Relaxed structures from a DFT study of GaMe3 adsorbed on bare monoclinic ZrO2(001)

They can include metastable forms and reference structures, such as a clean host or a free molecule. Learned potentials proposed many of the starting structures, and made any amorphous part.

A slab (C3GaH9O64Zr32), relaxed in r2SCAN+rVV10 with the first 24 atoms held:
109
Lattice="10.2553 0 0 0 10.4642 0 0 0 31" pbc="T T F"
O 4.068 3.734 5
O 9.196 3.734 5
O 4.068 8.966 5
O 9.196 8.966 5
O 1.314 1.067 5.239
O 6.441 1.067 5.239
O 1.314 6.299 5.239
O 6.441 6.299 5.239
Zr 2.827 5.001 5.897
Zr 7.954 5.001 5.897
Zr 2.827 10.233 5.897
Zr 7.954 10.233 5.897
Zr 0.121 2.426 6.085
Zr 5.249 2.426 6.085
Zr 0.121 7.658 6.085
Zr 5.249 7.658 6.085
O 1.55 3.726 6.686
O 6.678 3.726 6.686
O 1.55 8.959 6.686
O 6.678 8.959 6.686
O 3.697 1.302 6.989
O 8.825 1.302 6.989
O 3.697 6.534 6.989
O 8.825 6.534 6.989
O 3.95 3.991 7.622
O 9.085 3.99 7.604
O 3.953 9.221 7.612
O 9.081 9.223 7.609
O 0.931 1.584 7.964
O 6.059 1.582 7.971
O 0.931 6.816 7.971
O 6.054 6.817 7.975
Zr 2.485 2.84 8.509
Zr 7.624 2.838 8.499
Zr 2.49 8.073 8.509
Zr 7.618 8.073 8.501
Zr 4.81 0.234 8.808
Zr 9.937 0.239 8.807
Zr 4.809 5.47 8.818
Zr 9.941 5.465 8.809
O 1.235 4.189 9.343
O 6.363 4.188 9.328
O 1.231 9.419 9.337
O 6.356 9.414 9.341
O 3.273 1.327 9.728
O 8.401 1.332 9.73
O 3.263 6.558 9.748
O 8.399 6.564 9.731
O 8.758 3.903 10.224
O 3.611 9.12 10.246
O 8.733 9.132 10.236
O 3.616 3.902 10.269
O 0.538 1.063 10.627
O 0.523 6.281 10.649
O 5.647 1.033 10.651
O 5.642 6.266 10.662
Zr 2.083 5.007 11.182
Zr 7.208 4.986 11.157
Zr 2.086 10.246 11.158
Zr 7.194 10.213 11.17
Zr 4.412 2.399 11.485
Zr 9.546 2.409 11.47
Zr 4.38 7.609 11.501
Zr 9.505 7.625 11.469
O 0.876 3.634 12.018
O 5.993 3.619 11.991
O 0.776 8.939 12.004
O 5.938 8.87 12.017
O 2.932 1.27 12.361
O 8.055 1.255 12.358
O 2.902 6.477 12.405
O 8.033 6.475 12.366
O 8.377 3.912 12.919
O 3.167 9.176 12.948
O 8.299 9.156 12.968
O 3.219 3.957 13.077
O 0.215 1.52 13.291
O 5.333 1.522 13.313
O 5.289 6.738 13.349
O 0.184 6.763 13.284
Zr 6.871 2.732 13.827
Zr 1.664 2.801 13.921
Zr 6.756 8.012 13.904
Zr 1.57 8.116 13.871
Zr 4.074 0.199 14.061
Zr 9.2 0.217 14.056
Zr 9.179 5.462 14.058
Zr 3.945 5.545 14.208
O 0.397 4.153 14.715
O 5.822 4.181 14.733
O 5.583 9.398 14.737
O 0.385 9.427 14.779
O 2.768 1.363 14.967
O 7.976 1.476 14.984
O 7.987 6.749 14.977
O 2.733 6.914 14.981
H 2.382 4.65 15.765
H 5.066 7.185 16.091
H 3.154 3.117 16.253
C 3.238 4.205 16.304
Ga 5.287 4.541 16.584
C 5.472 6.5 16.847
H 6.517 6.762 17.001
H 2.961 4.5 17.323
H 5.739 2.163 17.382
C 6.019 3.156 17.742
H 4.901 6.737 17.75
H 7.109 3.204 17.773
H 5.649 3.259 18.764

A slab (C3GaH9O64Zr32), relaxed in r2SCAN+rVV10 with the first 24 atoms held:
109
Lattice="10.2553 0 0 0 10.4642 0 0 0 31" pbc="T T F"
O 4.068 3.734 5
O 9.196 3.734 5
O 4.068 8.966 5
O 9.196 8.966 5
O 1.314 1.067 5.239
O 6.441 1.067 5.239
O 1.314 6.299 5.239
O 6.441 6.299 5.239
Zr 2.827 5.001 5.897
Zr 7.954 5.001 5.897
Zr 2.827 10.233 5.897
Zr 7.954 10.233 5.897
Zr 0.121 2.426 6.085
Zr 5.249 2.426 6.085
Zr 0.121 7.658 6.085
Zr 5.249 7.658 6.085
O 1.55 3.726 6.686
O 6.678 3.726 6.686
O 1.55 8.959 6.686
O 6.678 8.959 6.686
O 3.697 1.302 6.989
O 8.825 1.302 6.989
O 3.697 6.534 6.989
O 8.825 6.534 6.989
O 3.953 3.988 7.611
O 9.08 3.992 7.611
O 3.951 9.224 7.619
O 9.086 9.222 7.604
O 0.93 1.585 7.973
O 6.051 1.589 7.978
O 0.929 6.818 7.967
O 6.058 6.816 7.972
Zr 2.491 2.84 8.508
Zr 7.618 2.841 8.501
Zr 2.486 8.075 8.508
Zr 7.624 8.071 8.498
Zr 4.808 0.238 8.819
Zr 9.94 0.233 8.81
Zr 4.813 5.463 8.807
Zr 9.935 5.472 8.809
O 1.232 4.19 9.332
O 6.361 4.183 9.339
O 1.235 9.424 9.34
O 6.372 9.432 9.318
O 3.258 1.322 9.75
O 8.395 1.331 9.734
O 3.271 6.557 9.728
O 8.399 6.566 9.732
O 3.612 3.88 10.245
O 8.735 3.899 10.242
O 8.761 9.136 10.227
O 3.616 9.133 10.259
O 0.533 6.291 10.635
O 5.643 6.256 10.649
O 0.518 1.048 10.653
O 5.635 1.028 10.67
Zr 2.089 5.009 11.152
Zr 7.193 4.981 11.174
Zr 2.088 10.249 11.178
Zr 7.211 10.223 11.153
Zr 4.372 2.37 11.515
Zr 9.503 2.392 11.473
Zr 4.401 7.623 11.474
Zr 9.543 7.642 11.472
O 5.941 3.633 12.018
O 0.791 3.689 11.997
O 6.001 8.834 11.956
O 0.876 8.874 12.017
O 2.904 1.235 12.415
O 8.036 1.244 12.371
O 2.924 6.492 12.36
O 8.06 6.484 12.36
O 3.172 3.948 12.944
O 8.364 9.156 12.934
O 8.299 3.931 12.98
O 3.243 9.158 13.043
O 0.18 1.536 13.3
O 0.207 6.765 13.301
O 5.324 6.758 13.304
O 5.296 1.511 13.36
Zr 6.835 8 13.832
Zr 6.74 2.806 13.912
Zr 1.584 2.88 13.853
Zr 1.644 8.05 13.916
Zr 9.161 0.247 14.071
Zr 4.054 5.457 14.062
Zr 9.184 5.468 14.062
Zr 4.097 0.156 14.2
O 5.563 4.194 14.738
O 0.403 9.409 14.722
O 5.742 9.435 14.654
O 0.422 4.199 14.753
O 7.956 1.528 14.986
O 2.822 1.708 14.992
O 2.779 6.663 14.973
O 7.963 6.718 14.983
H 3.689 8.819 15.707
H 5.82 1.286 16.369
H 2.144 9.349 16.411
C 3.215 9.566 16.363
Ga 3.244 1.161 16.828
H 5.21 2.823 17.002
C 5.112 1.739 17.075
H 3.651 9.25 17.318
H 0.8 1.046 17.51
C 1.686 1.515 17.944
H 1.5 2.587 18.025
H 5.459 1.428 18.064
H 1.814 1.12 18.953

A slab (C3GaH9O64Zr32), relaxed in r2SCAN+rVV10 with the first 24 atoms held:
109
Lattice="10.2553 0 0 0 10.4642 0 0 0 31" pbc="T T F"
O 4.068 3.734 5
O 9.196 3.734 5
O 4.068 8.966 5
O 9.196 8.966 5
O 1.314 1.067 5.239
O 6.441 1.067 5.239
O 1.314 6.299 5.239
O 6.441 6.299 5.239
Zr 2.827 5.001 5.897
Zr 7.954 5.001 5.897
Zr 2.827 10.233 5.897
Zr 7.954 10.233 5.897
Zr 0.121 2.426 6.085
Zr 5.249 2.426 6.085
Zr 0.121 7.658 6.085
Zr 5.249 7.658 6.085
O 1.55 3.726 6.686
O 6.678 3.726 6.686
O 1.55 8.959 6.686
O 6.678 8.959 6.686
O 3.697 1.302 6.989
O 8.825 1.302 6.989
O 3.697 6.534 6.989
O 8.825 6.534 6.989
O 3.953 3.988 7.611
O 9.08 3.992 7.611
O 3.951 9.224 7.619
O 9.086 9.222 7.604
O 0.93 1.585 7.973
O 6.051 1.589 7.978
O 0.929 6.818 7.967
O 6.058 6.816 7.972
Zr 2.491 2.84 8.508
Zr 7.618 2.841 8.501
Zr 2.485 8.075 8.508
Zr 7.624 8.072 8.498
Zr 4.808 0.238 8.819
Zr 9.94 0.233 8.81
Zr 4.813 5.463 8.806
Zr 9.935 5.473 8.809
O 1.232 4.19 9.332
O 6.361 4.183 9.339
O 1.235 9.424 9.34
O 6.371 9.432 9.318
O 3.257 1.322 9.75
O 8.395 1.331 9.734
O 3.271 6.557 9.728
O 8.399 6.566 9.732
O 3.612 3.88 10.245
O 8.734 3.899 10.242
O 8.761 9.136 10.226
O 3.616 9.133 10.259
O 0.533 6.291 10.635
O 5.643 6.256 10.649
O 0.518 1.048 10.653
O 5.634 1.028 10.67
Zr 2.089 5.009 11.152
Zr 7.193 4.982 11.173
Zr 2.088 10.25 11.178
Zr 7.211 10.223 11.153
Zr 4.371 2.37 11.515
Zr 9.502 2.392 11.473
Zr 4.401 7.623 11.474
Zr 9.543 7.642 11.472
O 5.94 3.634 12.018
O 0.79 3.689 11.997
O 6.001 8.834 11.956
O 0.876 8.874 12.017
O 2.903 1.235 12.415
O 8.036 1.243 12.371
O 2.924 6.492 12.36
O 8.059 6.485 12.36
O 3.171 3.948 12.943
O 8.364 9.156 12.934
O 8.299 3.931 12.98
O 3.242 9.158 13.043
O 0.179 1.537 13.301
O 0.206 6.765 13.301
O 5.323 6.759 13.304
O 5.295 1.511 13.36
Zr 6.835 8 13.831
Zr 6.738 2.808 13.912
Zr 1.584 2.88 13.853
Zr 1.642 8.052 13.917
Zr 9.159 0.248 14.071
Zr 4.052 5.458 14.062
Zr 9.185 5.467 14.062
Zr 4.097 0.155 14.2
O 5.561 4.195 14.738
O 0.399 9.409 14.722
O 5.742 9.435 14.654
O 0.422 4.199 14.753
O 7.954 1.53 14.986
O 2.823 1.709 14.992
O 2.777 6.664 14.973
O 7.963 6.717 14.982
H 3.691 8.819 15.708
H 5.823 1.285 16.379
H 2.14 9.356 16.398
C 3.213 9.568 16.359
Ga 3.246 1.164 16.829
H 5.212 2.824 17.005
C 5.113 1.74 17.081
H 3.638 9.252 17.319
H 0.801 1.046 17.502
C 1.684 1.517 17.94
H 1.496 2.59 18.016
H 5.456 1.432 18.072
H 1.808 1.126 18.95

A slab (C3GaH9O64Zr32), relaxed in r2SCAN+rVV10 with the first 24 atoms held:
109
Lattice="10.2553 0 0 0 10.4642 0 0 0 31" pbc="T T F"
O 4.068 3.734 5
O 9.196 3.734 5
O 4.068 8.966 5
O 9.196 8.966 5
O 1.314 1.067 5.239
O 6.441 1.067 5.239
O 1.314 6.299 5.239
O 6.441 6.299 5.239
Zr 2.827 5.001 5.897
Zr 7.954 5.001 5.897
Zr 2.827 10.233 5.897
Zr 7.954 10.233 5.897
Zr 0.121 2.426 6.085
Zr 5.249 2.426 6.085
Zr 0.121 7.658 6.085
Zr 5.249 7.658 6.085
O 1.55 3.726 6.686
O 6.678 3.726 6.686
O 1.55 8.959 6.686
O 6.678 8.959 6.686
O 3.697 1.302 6.989
O 8.825 1.302 6.989
O 3.697 6.534 6.989
O 8.825 6.534 6.989
O 3.957 3.991 7.605
O 9.078 3.991 7.619
O 3.955 9.222 7.609
O 9.079 9.22 7.614
O 0.931 1.583 7.97
O 6.059 1.585 7.964
O 0.925 6.819 7.978
O 6.056 6.819 7.973
Zr 2.495 2.84 8.497
Zr 7.613 2.843 8.509
Zr 2.492 8.072 8.501
Zr 7.616 8.074 8.512
Zr 4.814 0.237 8.807
Zr 9.939 0.234 8.806
Zr 4.809 5.469 8.811
Zr 9.935 5.469 8.817
O 1.236 4.191 9.327
O 6.364 4.197 9.336
O 1.233 9.417 9.335
O 6.364 9.423 9.339
O 3.275 1.333 9.728
O 8.4 1.327 9.731
O 3.267 6.566 9.735
O 8.39 6.558 9.748
O 3.625 3.906 10.224
O 3.611 9.133 10.239
O 8.743 3.901 10.261
O 8.739 9.12 10.257
O 0.519 1.029 10.644
O 5.665 1.062 10.625
O 0.506 6.258 10.669
O 5.649 6.285 10.652
Zr 2.077 4.985 11.161
Zr 7.211 5.013 11.174
Zr 2.068 10.214 11.165
Zr 7.217 10.249 11.17
Zr 4.411 2.406 11.459
Zr 9.533 2.391 11.476
Zr 4.382 7.629 11.48
Zr 9.509 7.61 11.505
O 0.869 3.602 11.982
O 5.985 3.647 11.995
O 0.827 8.854 12.003
O 5.922 8.929 12.006
O 2.913 1.264 12.354
O 8.054 1.281 12.372
O 2.909 6.471 12.371
O 8.018 6.493 12.405
O 3.235 3.916 12.936
O 8.334 3.967 13.045
O 3.183 9.16 12.967
O 8.308 9.21 12.976
O 0.204 1.499 13.296
O 5.34 1.517 13.264
O 5.3 6.773 13.309
O 0.163 6.732 13.359
Zr 1.75 2.702 13.814
Zr 6.763 2.821 13.895
Zr 1.616 8.033 13.896
Zr 6.742 8.09 13.873
Zr 4.109 0.198 14.053
Zr 9.179 0.247 14.116
Zr 4.024 5.481 14.075
Zr 9.102 5.498 14.195
O 0.643 4.181 14.684
O 5.518 4.177 14.713
O 0.434 9.396 14.734
O 5.564 9.429 14.774
O 2.891 1.471 14.968
O 7.862 1.47 14.974
O 2.805 6.758 14.99
O 7.938 6.92 14.975
H 7.505 4.529 15.796
H 0.597 1.256 16
Ga 0.116 3.823 16.539
C 8.383 4.498 16.467
C 0.17 1.857 16.814
H 9.418 1.492 17.025
H 8.119 3.652 17.112
H 8.278 5.409 17.058
H 1.091 6.077 17.309
H 0.809 1.621 17.668
C 1.119 5.054 17.69
H 2.168 4.756 17.757
H 0.711 5.057 18.703

The free adsorbate (C3GaH9), relaxed in r2SCAN+rVV10:
13
C3GaH9
Ga -0.004 -0.003 -0.005
C 0.641 1.838 -0.201
H 1.621 1.855 -0.684
H 0.775 2.286 0.788
H -0.04 2.472 -0.769
C -1.822 -0.474 -0.565
H -2.539 -0.05 0.146
H -1.989 -1.551 -0.603
H -2.059 -0.045 -1.54
C 1.177 -1.367 0.76
H 1.602 -1.965 -0.052
H 2.007 -0.94 1.322
H 0.629 -2.057 1.405
